Computed values

formula & symmetry & system & functional & result & experiment \\
\hline
RaThSbS & P4/nmm & - & r2SCAN+rVV10 & formation energy from the elements -1.64 eV atom⁻¹ & - \\
BiInNi₃ & Pnma & - & DFT-HSE06 & atomic volume 15.6 Å³ per atom & - \\
Ir₂ZrHf & Cmcm & (010) face & DFT-r2SCAN & surface energy 1.82 J m-2 & - \\
Mg23PtN16 & P1 & - & r2SCANh & atomic volume 12.2 Å³ per atom & - \\
Cu3Si4O10(OH)2 & P-1 & - & r2SCAN+U+rVV10 & area-normalized exfoliation energy 15.9 meV/Å^2; exfoliation energy per unit area without the van der Waals term 2.6 meV/Å^2 & - \\
LiTi9Ta4NS25 & P3 & - & DFT-r2SCAN & atomic volume 20.1 Å³ per atom & - \\
CaPbN & P4/nmm & - & r2SCAN+rVV10 & mass density 6.90 g/cc; cohesive energy Ec 3.98 eV atom⁻¹; D(EF) 0.289 per eV per atom & - \\
RbSc3Ti2N6 & P-3m1 & - & DFT-r2SCAN & formation energy from the elements -1.76 eV atom⁻¹ & - \\
Cd₇Mg₁₆Bi₂Te₂₃ & P1 & - & r2SCAN with spin-orbit coupling & r²SCAN spin-splitting energy ΔE at the CBM 298 meV; r²SCAN linear spin-splitting constant α_CBM 1.36 eV Å; Rashba character of the spin texture around the conduction band minimum in r²SCAN 0.00 %; single-axis share of the spin texture at the conduction band minimum in r²SCAN 55 %; overall weight of one spin axis in the CB-edge spin texture with the r2SCAN meta-GGA 55 %; valley splitting at the valence band maximum (r2SCAN) 0.000 meV & - \\
Al₄CaSr₆O₁₂Te & P4/mmm & - & DD-r2SCANH with spin-orbit coupling & smallest vertical gap relative to the band gap Eg, both from DD-r2SCANH 0.13 eV & - \\
Ti₄N₅ & I4/m & - & DFT-PBEsol & mass density 4.84 g/cc; energy relative to competing phases 70 meV atom⁻¹; D(EF) 0.21 per eV per atom & - \\
MoSnO₄ & Pnma & - & DFT-r2SCAN & mass density 4.36 g/cc; energy relative to competing phases 107 meV atom⁻¹; cohesive energy Ec 5.26 eV atom⁻¹ & - \\
TiSi₂ & I4/mmm & (213) face & DFT-r2SCAN & work function 4.29 eV & TiSi2 (Fddd): work function = 4 eV \\
PbPd₅RhMg₅ & I-4m2 & (100) face & DFT-r2SCAN & surface energy 1.17 J m-2 & - \\
zinc-blende FeC & - & - & r2SCAN+rVV10 & K0 272 GPa & - \\
Be₃Fe₂Ta & P6/mmm & - & DFT-PBEsol & mass density 8.58 g/cc; energy relative to competing phases 130 meV atom⁻¹; D(EF) 0.74 per eV per atom & - \\
PtNi₆O₈ & Fm-3m & - & r2SCAN+U & mass density 7.51 g/cc; energy relative to competing phases 14 meV atom⁻¹ & - \\
TiAgTe₂ & P-3m1 & - & DFT-r2SCAN & mass density 6.86 g/cc; cohesive energy Ec 3.53 eV atom⁻¹; D(EF) 0.382 per eV per atom & - \\
Al₃MnZr₅ & P6₃/mcm & - & DFT-r2SCAN & calculated energy band gap 0.00 eV & - \\
Sn₂K₂O₃ & R32 & - & r2SCAN+rVV10 & G 23 GPa; elastic modulus (E) 57 GPa & - \\
Be8Hg2Po7Te3 & P1 & - & DFT-r2SCAN & net magnetization 0.00 μB per atom & - \\
Rh₃Sr₂ & Cmce & - & DFT-r2SCAN & mass density 7.15 g/cc; energy relative to competing phases 9 meV atom⁻¹; cohesive energy Ec 4.23 eV atom⁻¹; D(EF) 0.62 per eV per atom & - \\
Ga₇Ni₂Mn₇ & Pmm2 & - & DFT-r2SCAN & formation energy from the elements -0.24 eV atom⁻¹ & - \\
CsNO₂ & P3₁21 & (01-13) face & DFT-r2SCAN & surface energy 0.13 J m-2 & - \\
MoIn₄Ni₈Te₈ & P6₃/mmc & - & r2SCAN+rVV10 & calculated energy band gap 0.00 eV & - \\
TbYB4 & P6/mmm & (20-21) surface & r2SCAN+rVV10 & work function 2.74 eV & - \\
Cd9In14GeS32 & C2/m & neutral In vacancy & DFT-r2SCAN & change in total cell magnetization due to one vacancy 1 μB & - \\
MoIn₃₁Se₄₀S₈ & P1 & - & r2SCAN+rVV10 & formation energy from the elements -0.62 eV atom⁻¹ & - \\
BiThLiTe & P-3m1 & - & r2SCAN+D4 & G 14 GPa; elastic modulus (E) 36 GPa & - \\
MoVZn₂LiO₈ & R3 & - & DFT-HSE06 & calculated energy band gap 4.69 eV & - \\
RuTaTe₄ & C2/m & (100) face, slab: large & RPBE & hydrogen adsorption energy calculated with the RPBE functional 0.55 eV; RPBE Ead(CO) -0.01 eV; ΔE_H* − ΔE_CO* from RPBE 0.56 eV & - \\
WSeS & C2/m & (001) face & HSE06, as a correction to r2SCAN+rVV10 & HSE06 E_vac − E_VBM at the most stable surface 5.39 eV; depth of the HSE06 conduction band minimum below the vacuum level 3.88 eV & - \\